Calculated properties

free-standing θ-Al2O3(010) slab (C2/m) with 5 cation layers, 11.8 x 2.9 x 5.6 Å reference cell for hkl, uncovered surfaces | r2SCAN on r2SCAN+rVV10 geometries (remark: not checked against measurements; it may have no barrier to the lower form; only metastable) | surface energy γ (mean of both faces) 2.27 J/m² | energy relative to the bulk α (corundum, R-3c) phase 961.4 meV per cation | absolute vacuum-level difference between the two surfaces 0.94 eV
freestanding ZrO2 membrane with (101) faces and 8 cation layers, derived from the polar oIII polymorph (Pca2_1), polar c axis, F⁻ adsorption on the positive face and H⁺ adsorption on the negative face, 1 of each per 37 Å² surface cell | r2SCAN+rVV10 (remark: not checked against measurements) | surface energy γ (mean of both faces, relative to the crystal and free HF at 0 K) 1.29 J/m² | E_rel w.r.t. monoclinic P21/c bulk and HF(g) at 0 K 408.7 meV per cation | energy of the parent bulk crystal relative to the bulk monoclinic (P21/c) phase 34.8 meV per cation | E_ads per charge pair put on the faces of the bare film by taking up HF (negative if favourable) -3.938 eV
β-Ga2O3 film (C2/m phase, (100) orientation, free-standing, 6 cation layers), indexing cell: 12.2 × 3.0 × 5.8 Å, in-plane lattice: relaxed, reference area: as cut, surfaces: bare | PBEsol on r2SCAN+rVV10 geometries (remark: not checked against measurements) | surface energy γ (mean of both faces) 0.57 J/m² | energy relative to the bulk β (C2/m) phase 104.4 meV per cation | absolute vacuum-level difference between the two surfaces 0.00 eV
HfSi in Pnma, (010) surface, axes: 6.9 × 3.8 × 5.2 Å | optB88-vdW//rev-vdW-DF2 (remark: not checked against measurements) | surface energy γ 1.95 J/m²
isolated slab with 6 metal-atom layers built from bulk antipolar Pbca HfO2 in the (100) orientation, HCl adsorbed on both surfaces at 2 per 26 Å² each, indexed to lattice parameters 10.0, 5.2 and 5.0 Å | r2SCAN+rVV10 (remark: not checked against measurements) | surface energy γ (mean of both faces, relative to the crystal and free HCl at 0 K) -0.19 J/m² | E_rel w.r.t. monoclinic P21/c bulk and HCl(g) at 0 K -28.9 meV per cation | energy of the parent bulk crystal relative to the bulk monoclinic (P21/c) phase 24.0 meV per cation | adsorption energy per HCl relative to the bare film (negative if favorable) -2.104 eV
freestanding Hf0.5Zr0.5O2 membrane with (101) faces and 4 cation layers, derived from the polar oIII polymorph (Pca2_1), polarization along c, alternating Hf and Zr planes, 1×2 supercell, 1 O²⁻ moved from the negative to the positive surface per 74 Å² cell | r2SCAN on r2SCAN+rVV10 geometries (remark: not checked against measurements; it may have no barrier to the lower form; only metastable) | surface energy γ (mean of both faces) 1.80 J/m² | energy above the bulk monoclinic (P21/c) polymorph 1088.4 meV per cation | ΔE per added surface charge pair vs. the bare slab (ΔE < 0 is favorable) -0.324 eV | vacuum-level shift on going from the negatively to the positively polarised face 0.17 eV
free-standing brookite TiO2(001) slab with 7 cation layers, 9.2 x 5.4 x 5.1 Å reference cell for hkl, uncovered surfaces | r2SCAN on r2SCAN+rVV10 geometries (remark: not checked against measurements) | surface energy γ (mean of both faces) 1.15 J/m² | absolute vacuum-level difference between the two surfaces 0.00 eV